DFT results

formula  symmetry  case  method  remark  result
TiNbP2  Imm2  (100) surface, 5.0 Å film  DFT-PBE  -  mean distance to the nearest neighbour 2.411 Å; distance between the film's outermost nuclei 3.421 Å; shortest distance between two atoms 2.268 Å
GaAl₂BAs₄  Cm  neutral missing Al atom (site 2 of 2), 32-atom host supercell  WC  doubtful  net spin moment of the cell 0.908 μB
GeBi₂S₂Te₂  -  S-site Br (6-fold site) in a sheet, on 1 of 8 sublattice sites  SevenNet-l3i5 (machine-learned potential)  -  substitution energy -0.04 eV
ordered Mg₀.₅Zn₀.₅O  Pm  O-site N (site 3 of 6), on 1 of 12 sublattice sites  DFT-r2SCAN  -  net spin moment of the cell 1 μB; largest spin moment on one atom 0.391 μB